Calculated properties

Task: estimate the r²SCAN result for Mg3Rh2Pt (P-3m1).
Answer: single-crystal elastic constant C11 233 GPa, single-crystal elastic constant C12 88.0 GPa, single-crystal elastic constant C13 76.5 GPa, single-crystal elastic constant C33 245 GPa, single-crystal elastic constant C44 61.5 GPa and single-crystal elastic constant C14 -15.9 GPa

Q: What does r²SCAN give for DyNi2Ge2 (I4/mmm)?
A: The lightness in the CIE L*a*b* color space is 68, the colour parameter a* is 1, the b* (CIELAB color) is -2 and the CIELAB chroma C* is 2.

Task: estimate the r²SCAN result for Ca16Mg12Ga (Cm).
Answer: smallest magnesium–magnesium separation d_min 3.06 Å, NN Mg–Ga separation 3.12 Å, NN Ca–Ga separation 3.20 Å, NN Ca–Mg separation 3.40 Å and smallest calcium–calcium separation d_min 3.45 Å

Task: estimate the r²SCAN+rVV10 result for C9H13NO10 (P-1).
Answer: average Bader volume of C 7.9 Å3, average Bader volume of H 3.1 Å3, average Bader volume of O 16.4 Å3 and average Bader volume of N 13.3 Å3

Task: estimate the r²SCAN result for HfTiCuAu (P4mm).
Answer: lightness in the CIE L*a*b* color space 81, colour parameter a* -4, b* (CIELAB color) 2 and CIELAB chroma C* 4

Task: estimate the r²SCAN result for ZnPtRh2O6 (Cmmm).
Answer: Im ε_inter at ħω = 3 eV 6.9 and Im ε_inter at ħω = 5 eV 7.6

Q: What does r²SCAN+U give for Cu2FeOCl2 (Cmc2_1)?
A: The electron effective mass along c is 0.42 m_0, the electron effective mass m_e* along the a direction is 0.54 m_0 and the b-axis electron effective mass is 0.70 m_0.

Task: estimate the r²SCAN result for Cu3Te2S2 (C2/m).
Answer: V_zz(Te) -57.7 ×10²¹ V/m², quadrupole asymmetry parameter for tellurium 0.09, V_zz(S) -5.48 ×10²¹ V/m², quadrupole asymmetry parameter for sulfur 1, modulus of the sulfur nuclear quadrupole coupling e²Qq/h 9.19 MHz and highest zero-field quadrupole resonance frequency of the S nuclei 5.30 MHz

Q: What does r²SCAN give for KAgSeF6 (P312)?
A: The average Bader volume of K is 21.1 Å3, the average Bader volume of Ag is 21.5 Å3, the average Bader volume of Se is 9.6 Å3 and the average Bader volume of F is 16.7 Å3.

Task: estimate the r²SCAN shifted to the HSE06 gap result for Ca3Y3N5 (P-1).
Answer: refractive index extrapolated to infinite wavelength 2.71, ion-clamped dielectric constant 7.36, refractive index n (λ = 589 nm) 2.90, long-wavelength birefringence 0.088, birefringence at a wavelength of 589 nm 0.498 and optical absorption edge at 1 μm⁻¹ (direct transitions only) 0.79 eV

Q: What does r²SCAN give for Pd4Pt3Ga (C2/m)?
A: The unscreened Drude ħω_p is 4.82 eV, the lowest principal unscreened plasma frequency is 3.87 eV, the position of the lowest plasmon resonance is 23.40 eV, the plasmonic quality factor −ε_1/ε_2 at 633 nm is 0.63, the absorptance averaged over the solar spectrum in the opaque limit is 29 % and the luminous transmittance of a 10 nm thick film is 22 %.

Task: estimate the r²SCAN result for Ba3Ga2TiO8 (P-3m1).
Answer: slope of E_g versus pressure 32.0 meV/GPa, theoretical slope of E_g versus the natural logarithm of volume -3.63 eV and modulus of hydrostatic compression 113 GPa